{"compound": "reaction Si(CH3)3(OCH(CH2N(CH3)2)(CH3))* → dmap* + Si(CH3)3* on Cu(111)", "system": "dmap: 1-dimethylamino-2-propoxide", "method": "r2SCAN+rVV10//rev-vdW-DF2", "remark": "the same calculation in rev-vdW-DF2 missed its lab check", "activation barrier relative to the adsorbed reactant [eV]": 1.50, "E_TS relative to the gas-phase reactant [eV]": 0.25}